Simulation summary

Ti(NH₃)F on the N/Ti-terminated (100) surface of TiN / rev-vdW-DF2 / shortest adsorbate-to-substrate Ti–N bond distance 1.89 Å / minimum Ti-Ti bond length between adsorbate and surface 2.86 Å / shortest adsorbate-to-substrate F–Ti bond distance 2.21 Å / Ti–F bond length in the adsorbate 1.89 Å / Ti–N bond length in the adsorbate 2.21 Å / N–H bond length in the adsorbate 1.03 Å
H interstitial in amorphous In-Zn-O (In:Zn = 5:1), number of atoms: 174, sample index: 6 / HISS (remark: a learned potential made the glass; the activation energy is too high, to judge by measurements; the highest saddle's energy is only estimated) / percolation barrier for migration, referenced to the deepest site, charge +1 1.33 eV
otherwise Cl-covered Si(001) with a (2×1) reconstruction, reaction GeCl2(g) → GeCl2* (addition to dangling bonds; the Ge atom bridges the two sites) at the two atoms of one dimer (bare Ge and bare Ge), 2.36 nm² surface cell / ωB97M-V//r2SCAN+rVV10 (remark: not checked against measurements) / E(product) − E(separated reactants) -1.00 eV
monoclinic HfO₂ [No. 14], complex of a native O interstitial and a native O interstitial, charge +1, spin 1/2, about C1 symmetry, nucleus: O with 1 O at 1.46 Å and 3 Hf at 2.11 to 2.37 Å, part of the defect, 3.79 Å from the atom with the most spin / DFT-HSE06 / ¹⁷O principal hyperfine coupling constant (smallest in magnitude) 0.42 MHz / ¹⁷O HFC principal value Aii (second largest in magnitude) 0.76 MHz / principal component of A(¹⁷O) with the largest absolute value 1.06 MHz / core correction A1c to the ¹⁷O Fermi-contact hyperfine coupling -0.12 MHz
hexagonal Os [No. 194], free-standing [101̄0] nanowire (d = 0.48 nm), periodic cell containing 6 atoms / DFT-r2SCAN (remark: not checked against measurements; magnetic here, unlike the bulk, perhaps spuriously) / E − E_bulk per atom at 0 K 2.917 eV per atom / excess energy per unit nominal surface area at 0 K 3.96 J m-2
bare (1̄11) surface of monoclinic ZrO₂, surface O atom (bonded to N of the adsorbate; 2.7 Å above the adsorbate-free surface's top heavy atom) beside reacted NF3 (split into NO (with O from the slab, with no bond to the surface) and 3 × F (on Zr)), coverage = 0.75/nm2 / HSE06 ΔSCF on r2SCAN+rVV10 geometries (remark: its lab check passed, but had no case like this; other products may be lower; less sure, as electrons probably drifted into a level that the hole pulls down; functionals disagree widely) / O 1s binding energy (referenced to the vacuum level of the adsorbate-free surface, calibrated to one measured line) 542.65 eV / O 1s core-level shift with respect to the substrate line 7.47 eV
gaseous YCl3(NH3), name: amminetrichloroyttrium / ωB97M-V without VV10//ωB97X-D3(BJ) (remark: not checked against measurements) / rotationally averaged electronic polarisability in the static limit 13.5 Å3
tetragonal N₅Ta₄ [No. 87], Co replacing N, most favorable crystallographically distinct site / optB86b-vdW on r2SCAN geometries (remark: not checked against measurements) / dissolution energy of Co with bulk Co and N₂ as reference states 3.31 eV
gas-phase dissociative ionization e⁻ + SnH2Ph → SnHPh⁺ + H + 2 e⁻ / B2GP-PLYP-D3(BJ)//ωB97X-D3(BJ) (remark: not checked against measurements) / Eth (thermochemical, 0 K) 9.61 eV
gas-phase formation of the bare Si⁺ ion via e⁻ + Si(NCO) → Si⁺ + NCO + 2e⁻ / CCSD(T)//ωB97X-D3(BJ) (remark: not checked against measurements) / Eth (thermochemical, 0 K) 12.74 eV
4H-CSi, vanadium replacing Si, at the 2a Wyckoff position with 4 C nearest neighbours, average distance 1.88 Å / DFT-HSE06 (remark: less sure for a partly filled d or f shell; the host's gap may be too narrow; this method missed its lab check) / (0/+) CTL above the VBM 1.07 eV / (0/+) CTL below the CBM 2.07 eV / (-/0) CTL above the VBM 1.95 eV / (-/0) CTL below the CBM 1.19 eV
vacuum-separated Hf₀.₅Zr₀.₅O₂ (010) slab containing 8 cation planes and constructed from the non-centrosymmetric orthorhombic structure (space group Pca2_1), 2 H₂O adsorbed for every 27 Å² of each face, alternately stacked Hf and Zr planes, polar direction parallel to c / r2SCAN+rVV10 (remark: not checked against measurements; sensitive to the arrangement of H; the k-mesh can miss a band edge) / electron affinity (EA) based on the bulk conduction band edge, averaged over the top and bottom surfaces 2.41 eV
Cl substituting for Mo at the (112)[1-10] symmetric tilt grain boundary in C11b MoSi2, one solute atom per 0.82 nm² / RPBE (remark: not checked against measurements) / solute-induced change in the work of separation per solute atom in the Rice-Wang model, solute staying where cleavage leaves it (negative = embrittling) -4.66 eV
V_O–N complex near the a-Al₂O₃/a-InGaZn₄O₇ interface, a-Al₂O₃ side of interface 1, d = 0.2 Å / DFT-r2SCAN (remark: one site in one model; the glass itself may hold the carrier; the same calculation in HSE06 missed its lab check) / (+1/-1) charge transition level above the VBM of amorphous InGaZn₄O₇ 0.34 eV
Ru2Al3 [I4/mmm] / rev-vdW-DF2 / ω_max (no LO–TO splitting) 411 cm⁻¹ / ZPE 0.046 eV per atom / phonon entropy at 298 K per mole of formula units 119.9 J/(mol K)
orthorhombic Ni₂Si [No. 62], O substituting for Ni in an off-center position, 4c Ni position, closest atom Si at 2.29 Å / DFT-r2SCAN (remark: not checked against measurements) / formation energy relative to the most stable O site in the extreme Ni-rich limit, where a native defect has zero formation energy 0.25 eV / formation energy relative to the most stable O site in the extreme Si-rich limit, where a native defect has zero formation energy 0.17 eV / formation energy relative to the most stable O site, at the midpoint of the chemical potential range 0.17 eV
substitutional nitrogen impurity (N_O) in low-density (4.75 g cm⁻³) amorphous InGaZnO₄, site: O, original bonds: O–Ga 1.83 Å, O–Ga 1.85 Å, O–Zn 1.90 Å / DFT-r2SCAN (remark: a learned potential made the glass; not checked against measurements, and a related check on crystals missed; a single hole may be bound too weakly; one site in one model; includes a lasting rearrangement of the glass; in a larger cell the conduction band may take its electrons) / effective two-electron correlation energy (U_eff) 1.22 eV
one additional N atom incorporated in an amorphous W₂N matrix, in one cell, at the most stable site, with nearby atoms W 2.09, W 2.09, W 2.09, W 2.14, W 2.19 Å away / DFT-r2SCAN (remark: a learned potential made the glass) / q_Bader(N) -1.51 e / approximate V̄_N per atom 4.9 Å3 / largest shift in a host atom's position (one tungsten atom) 0.84 Å
gas-phase dissociative ionization e⁻ + PMe2(OtBu) → PMe(OtBu) + CH3⁺ + 2 e⁻ / r2SCAN-D4//ωB97X-D3(BJ) (remark: not checked against measurements) / Eth (thermochemical, 0 K) 12.90 eV
a-InGaO (In:Ga = 1:1), In atom (neighbours O at 2.05, 2.09, 2.13, 2.18 and 2.20 Å; nearest metal In at 3.35 Å; 4.28 Å from the defect) at an O vacancy (charge +1; the missing O was bonded to 3 Ga; nearest metals Ga at 2.0 Å, Ga at 2.0 Å, Ga at 2.4 Å, In at 3.4 Å and Ga at 3.7 Å) / DFT-r2SCAN (remark: a learned potential made the glass; it may ionize in a larger cell; this form is never the stable one in HSE06) / spin-up minus spin-down s-electron count in the atomic PAW sphere 0.002 electrons / p-projected spin density integrated over the atomic PAW sphere 0.000 electrons / atomic d spin population ρd within the PAW radius 0.000 electrons
fragmentation CH₃N(CH₃)NH(a) → N(CH₃)₂(a) + NH(a) on (101̄1)-oriented ε-TaN with nitrogen termination / rev-vdW-DF2 / breaking N–N bond length in the transition state 1.75 Å / magnitude of the imaginary frequency at the transition state in the rigid-slab approximation 566 cm⁻¹ / q_Bader(ads) at the TS -0.69 e / zero-point energy contribution to the forward activation barrier -0.08 eV
amorphous SiBCN with 8% H (modelled as Si28B24N54C8H10), reaction B-C + H2O → B-OH + H-C of one molecule with one B-C bond, at one 1.59 Å bond picked for a low transition state, with the attacked B bonded to 2 N and 1 C, and the leaving C to 3 B and 1 Si at angles of 99°, 116° and 126° to the bond / r2SCAN on r2SCAN+rVV10 geometries (remark: the same calculation in r2SCAN+rVV10 missed its lab check on reaction energies; the glass is a bond-switching model; this glass's gap and easiest reactions may be those of defects) / ΔEr with respect to the isolated gas molecule and the empty glass host (exothermic if < 0) -1.65 eV
SiPh(OMe)3 adsorbed on bare Co(0001), non-dissociative adsorption, θ = 0.68 nm⁻² / rev-vdW-DF2 (remark: the same calculation in r2SCAN+rVV10 missed its lab check) / energy of adsorption, negative when adsorption is favorable -2.42 eV
atomic H on Si-precovered Mo(110) (14.3 Si/nm²), surface cell area 1.12 nm² / optB88-vdW//rev-vdW-DF2 (remark: the same calculation in rev-vdW-DF2 missed its lab check on clean surfaces) / energy of formation from H₂(g) -0.31 eV / adsorption energy difference from the bare surface (positive if weaker) 0.36 eV